Computed values

Compound & Space group & Functional & Result \\
\hline
NbRhPtCu & I-4m2 & r2SCAN meta-GGA & interband ε2 (3 eV) 25; interband ε2 (5 eV) 8.8 \\
Zr3Co2Si7 & P2/m & r2SCAN meta-GGA & interband ε2 (0.5 eV) 75; interband ε2 (0.75 eV) 53; interband ε2 (1 eV) 45; interband ε2 (1.25 eV) 38; interband ε2 (1.5 eV) 31; interband ε2 (2 eV) 25 \\
Sr2Au3Ga5 & Ibam & r2SCAN meta-GGA & interband ε2 (0.5 eV) 96; interband ε2 (0.75 eV) 40; interband ε2 (1 eV) 31; interband ε2 (1.25 eV) 27; interband ε2 (1.5 eV) 24; interband ε2 (2 eV) 18 \\
Hf2PtN & Cmcm & r2SCAN meta-GGA & interband ε2 (3 eV) 11; interband ε2 (5 eV) 8.8 \\
CaAg6In6 & Immm & r2SCAN meta-GGA & interband ε2 (3 eV) 9.5; interband ε2 (5 eV) 3.2 \\
Sr3Ni & Cmcm & r²SCAN+rVV10 & interband ε2 (3 eV) 4.4; interband ε2 (5 eV) 1.6 \\
La4Zn3Si5 & P-6m2 & r2SCAN meta-GGA & interband ε2 (0.5 eV) 49; interband ε2 (0.75 eV) 31; interband ε2 (1 eV) 20; interband ε2 (1.25 eV) 23; interband ε2 (1.5 eV) 20; interband ε2 (2 eV) 19 \\
SrAgSn4 & P21/m & r2SCAN meta-GGA & interband ε2 (3 eV) 11; interband ε2 (5 eV) 4.2 \\
Sc6GaAs2 & P-62m & r2SCAN meta-GGA & interband ε2 (3 eV) 9.2; interband ε2 (5 eV) 8.2 \\
Pd6Sn2As & P-62m & r2SCAN meta-GGA & interband ε2 (3 eV) 10; interband ε2 (5 eV) 7.1 \\
Sr3Ni4Ga2 & C2/m & r2SCAN meta-GGA & interband ε2 (0.5 eV) 62; interband ε2 (0.75 eV) 39; interband ε2 (1 eV) 27; interband ε2 (1.25 eV) 19; interband ε2 (1.5 eV) 15; interband ε2 (2 eV) 12 \\
PdCu3Al4 & P4/mmm & r2SCAN meta-GGA & interband ε2 (0.5 eV) 52; interband ε2 (0.75 eV) 56; interband ε2 (1 eV) 40; interband ε2 (1.25 eV) 36; interband ε2 (1.5 eV) 39; interband ε2 (2 eV) 30 \\
Sc4SiSe2S & P2/m & r2SCAN meta-GGA & interband ε2 (0.5 eV) 12; interband ε2 (0.75 eV) 6.4; interband ε2 (1 eV) 10; interband ε2 (1.25 eV) 7.7; interband ε2 (1.5 eV) 7.5; interband ε2 (2 eV) 9.2 \\
Sr2Ga3Al & P-6m2 & r2SCAN meta-GGA & interband ε2 (3 eV) 15; interband ε2 (5 eV) 6.2 \\
LaPt2Ge3 & I4/mmm & r2SCAN meta-GGA & interband ε2 (3 eV) 12; interband ε2 (5 eV) 9.0 \\
CaCuAl6 & P4/mmm & r2SCAN meta-GGA & interband ε2 (0.5 eV) 41; interband ε2 (0.75 eV) 41; interband ε2 (1 eV) 33; interband ε2 (1.25 eV) 25; interband ε2 (1.5 eV) 26; interband ε2 (2 eV) 28 \\
Zr4InAsN2 & P-6m2 & r2SCAN meta-GGA & interband ε2 (3 eV) 13; interband ε2 (5 eV) 7.5 \\
LaNiO2 & P4/mmm & r²SCAN+U & interband ε2 (0.5 eV) 8.4; interband ε2 (0.75 eV) 6.0; interband ε2 (1 eV) 4.7; interband ε2 (1.25 eV) 2.9; interband ε2 (1.5 eV) 2.0; interband ε2 (2 eV) 2.0 \\
Rh2Ir3S8 & C2/m & r2SCAN meta-GGA & interband ε2 (3 eV) 15; interband ε2 (5 eV) 7.0 \\
La3CBi & Pm-3m & r²SCAN+rVV10 & interband ε2 (3 eV) 10; interband ε2 (5 eV) 8.4 \\
Ti2CrSi6 & C222 & r2SCAN meta-GGA & interband ε2 (0.5 eV) 36; interband ε2 (0.75 eV) 33; interband ε2 (1 eV) 26; interband ε2 (1.25 eV) 19; interband ε2 (1.5 eV) 17; interband ε2 (2 eV) 22 \\
ZrRhAuZn & I-4m2 & r2SCAN meta-GGA & interband ε2 (0.5 eV) 53; interband ε2 (0.75 eV) 37; interband ε2 (1 eV) 32; interband ε2 (1.25 eV) 30; interband ε2 (1.5 eV) 28; interband ε2 (2 eV) 28 \\
TiV5Mn4 & P4/mmm & r2SCAN meta-GGA & interband ε2 (0.5 eV) 68; interband ε2 (0.75 eV) 43; interband ε2 (1 eV) 24; interband ε2 (1.25 eV) 21; interband ε2 (1.5 eV) 23; interband ε2 (2 eV) 18 \\
Ta2Nb5Sn & I4/mmm & r2SCAN meta-GGA & interband ε2 (0.5 eV) 76; interband ε2 (0.75 eV) 56; interband ε2 (1 eV) 51; interband ε2 (1.25 eV) 48; interband ε2 (1.5 eV) 40; interband ε2 (2 eV) 19 \\
CoGe & P6/mmm & r2SCAN meta-GGA & interband ε2 (3 eV) 9.8; interband ε2 (5 eV) 13 \\
Ca2Au3Zn4In & P-4m2 & r2SCAN meta-GGA & interband ε2 (0.5 eV) 71; interband ε2 (0.75 eV) 48; interband ε2 (1 eV) 35; interband ε2 (1.25 eV) 22; interband ε2 (1.5 eV) 26; interband ε2 (2 eV) 13 \\
SnSbAs2 & Cm & r²SCAN+rVV10 & interband ε2 (3 eV) 16; interband ε2 (5 eV) 3.9 \\
Ba2Pt6GaSb & C2/m & r2SCAN meta-GGA & interband ε2 (0.5 eV) 42; interband ε2 (0.75 eV) 31; interband ε2 (1 eV) 28; interband ε2 (1.25 eV) 23; interband ε2 (1.5 eV) 21; interband ε2 (2 eV) 20 \\
Sc4Bi2SbSe & P2/m & r²SCAN+rVV10 & interband ε2 (0.5 eV) 6.7; interband ε2 (0.75 eV) 9.4; interband ε2 (1 eV) 11; interband ε2 (1.25 eV) 12; interband ε2 (1.5 eV) 13; interband ε2 (2 eV) 12 \\
Nb6W2Mo & C2/m & r2SCAN meta-GGA & interband ε2 (3 eV) 19; interband ε2 (5 eV) 23 \\
Cs2AgInAt6 & Fm-3m & r²SCAN+rVV10 & interband ε2 (3 eV) 2.5; interband ε2 (5 eV) 3.8 \\
Ca3Au4 & R-3 & r2SCAN meta-GGA & interband ε2 (3 eV) 6.0; interband ε2 (5 eV) 4.8 \\